Computed values

Fe(i) in hexagonal GaN (charge +1, spin 3/2, about C3v symmetry, nucleus: N with 4 Ga at 1.94 to 2.09 Å and 1 Fe at 2.11 Å, 2.11 Å from the atom with the most spin, mean of 3 alike) was studied in HSE06, where its smallest-magnitude principal value of the ¹⁴N hyperfine tensor equals 3.24 MHz, its ¹⁴N principal hyperfine coupling constant (middle by magnitude) equals 3.78 MHz, its largest-magnitude principal value of the ¹⁴N hyperfine tensor equals 4.77 MHz and its core-polarization contribution to the ¹⁴N isotropic hyperfine coupling constant equals -0.30 MHz.
An O vacancy (charge +1; the missing O was bonded to 3 Ga; nearest metals Ga at 1.7 Å, Ga at 1.9 Å, Ga at 2.6 Å, Ga at 3.4 Å and Zn at 3.4 Å) in In-Ga-Zn oxide (amorphous, 1:2:1 metal atomic ratio) was studied in r2SCAN (remark: not checked against measurements; a learned potential made the glass; this form is never the stable one in HSE06), where its standard deviation of the full EPR spectrum due to In, Ga and H hyperfine splittings equals 61.1 mT, its rms width of the whole ESR spectrum from In, Ga and H hyperfine coupling with the dominant nucleus omitted equals 39.5 mT and its spin PR (fraction of the ~170-atom supercell) equals 0.048.
The etch step HBr(g) → Br (on 4 Cu) + H (on 2 Cu) (HBr breaking its H-Br bond) on bare Cu(100) (1.01 nm² cell) was studied in r2SCAN+rVV10 (remark: not checked against measurements; no saddle was found), where its activation barrier relative to the initial state equals 0.00 eV.
N(i) in c-In2O3 (q = 0, point group C1) was studied in HSE06 at r2SCAN's lattice, where its d(N–O) at the defect equals 1.333 angstrom.
Within scalar-relativistic r2SCAN, a two-atom system of uncharged Cl and Sn in free space (most stable electronic state found, E = 0 for the dissociated atoms) (remark: not checked against measurements) is found to have a potential energy of interaction with the atoms 2 Å apart of -2.577 eV and a potential energy of interaction with the atoms 2.2 Å apart of -3.809 eV.
the reaction Mo(N(CH3)2)(NH2)* + H* → Mo(NH2)* + HN(CH3)2* on Mo/N-terminated β-Mo2N(001) was studied in rev-vdW-DF2 (remark: this method missed its lab check; the saddle is only one stage's, and another may be higher; DFT didn't follow the whole path), where its activation energy relative to the separately adsorbed reactants equals 1.63 eV.
Within r2SCAN+rVV10, a single Ru adatom on bare wurtzite ZnO(10-10) (remark: this method missed its lab check on metal adatoms; functionals disagree on its spin; one such structure, met by chance) is found to have an E_ads relative to the isolated atom, incorporated or surface-restructured configuration of -2.878 eV.
Within r2SCAN, an In atom (neighbours O at 2.03, 2.13, 2.15, 2.15 and 2.17 Å; nearest metal Ga at 2.93 Å; 2.33 Å from the defect) at an O vacancy (charge +1; the missing O was bonded to 3 In and 1 Ga; nearest metals In at 2.1 Å, In at 2.2 Å, In at 2.3 Å, Ga at 2.3 Å and Ga at 3.3 Å) in amorphous InGaZnO4 (remark: not checked against measurements; a learned potential made the glass; it may ionize in a larger cell; this method's Ga and In couplings were 30 to 70% too small in two measured radicals; the isotropic part lacks core polarization; this form is never the stable one in HSE06) is found to have an A_iso(¹¹⁵In) of 255 MHz, a ¹¹⁵In hyperfine coupling tensor principal component (smallest in magnitude) of 247 MHz, a ¹¹⁵In A-tensor principal value (middle by absolute value) of 248 MHz and a ¹¹⁵In hyperfine coupling tensor principal component (largest in magnitude) of 268 MHz.
Within transition-state theory on HSE06-D3(BJ)//r2SCAN+rVV10, dichlorobis(cyclopentadienyl)hafnium adsorbed on a full inhibitor layer of bis(dimethylamino)dimethylsilane (bound by SiMe2(NMe2)2 + H* → SiC4H12N* + C2H7N; 1.7 per nm²), less one molecule per cell, on amorphous HfO2 with 6.7 OH per nm² (1.19 nm² cell, gas at 10 Pa) (remark: not checked against measurements; one patch of a glass that a learned potential made; with estimated vibrations) is found to have a log₁₀ of the equilibrium fractional surface coverage of the undissociated molecule at 250 °C, reactions excluded of -0.1.
In4RhCa [Pmma] (r2SCAN-relaxed structure, b < c < a) was studied in r2SCAN + Boltzmann transport with a constant mean free path (remark: not checked against measurements), where its Δρ⊥/ρ0 (orbital, averaged over three axes, Bλ = 100 T·nm) equals 1.4 %, its Δρ⊥/ρ0 (orbital, averaged over three axes, Bλ = 1000 T·nm) equals 40 %, its three-axis-averaged longitudinal orbital magnetoresistance at Bλ = 100 T·nm equals 0.54 % and its three-axis-averaged longitudinal orbital magnetoresistance at Bλ = 1000 T·nm equals 9.7 %.
the conversion of [MoO2(C3H3O4)(OH)(H2O)] to [MoO2(C3H3O4)2(H2O)] in water with uptake of C3H4O4 and release of H2O (ligand, in any protonation state: malonate) was studied in ωB97M-V/C-PCM//B3LYP-D4 with no outer waters (remark: not checked against measurements, and ωB97M-V/SMD's mean absolute error on binding constants is 8.1 log units), where its log K value for the reaction at 25 °C equals -2.8.
Within ωB97M(2)//PBE0-D3(BJ), the gas-phase reaction MoCl(OiPr)4 → MoCl(OiPr)3 + OiPr (remark: not checked against measurements) is found to have a DH_298 (bond dissociation enthalpy) of 299.1 kJ mol⁻¹.
Within TASK on r2SCAN geometries, InGaZnO4 (R3m) with Sn on 6.25% of the Ga sites (7.7×10²⁰ cm⁻³) (crystal with Ga and Zn in separate layers, periodic array of neutral dopants, at the undoped r2SCAN lattice, no spin-orbit coupling) (remark: the same calculation in HSE06 missed its lab check) is found to have an optical effective mass for E ∥ c (pure host, rigid bands, equal electron count) of 0.414 mₑ and an optical effective mass normal to c of the undoped host at the same electron density in the rigid-band approximation of 0.396 mₑ.
Within transition-state theory on rev-vdW-DF2//r2SCAN+rVV10, the reaction EtOH → OEt* + H* (by O-H scission, opening one of the surface's Si-O bonds; EtOH = ethanol) on amorphous SiO2 with 4.1 OH/nm² (cell footprint 1.45 nm², gas pressure set to 10 Pa) (remark: this method missed its lab check on sticking probabilities; a lower path may exist; one patch of a glass that a learned potential made; the slab has a lower form; with estimated vibrations) is found to have a log k (base 10, k in s⁻¹) for the surface reaction from the adsorbed state at 250 °C of 0.5.
Within r2SCAN-D4//ωB97X-D3(BJ), dissociative electron ionisation of an isolated Ti(SiCl3)Cl3 molecule into Ti(SiCl3)Cl2⁺, atomic chlorine and 2 outgoing electrons (remark: not checked against measurements; a ground state's spin is unsure) is found to have a thermochemical onset at 0 K of 11.65 eV.
Within r2SCAN + spin-orbit coupling + Boltzmann transport with a constant relaxation time, Y2CH2 [P-3m1] (geometry optimized at the r²SCAN level) (remark: the same calculation in r2SCAN missed its lab check on Hall coefficients for a constant mean free path; the mean Hall coefficient's sign depends on the scattering that is assumed) is found to have an ordinary RH (B ∥ a, B → 0, 295 K) of 75.6 ×10⁻¹⁰ m³/C, an ordinary part of the weak-field Hall coefficient at 295 K for H//c (RH < 0 if electron-like) of 93.8 ×10⁻¹⁰ m³/C and an ordinary ⟨RH⟩ (295 K, B → 0, orientation average) of 81.7 ×10⁻¹⁰ m³/C.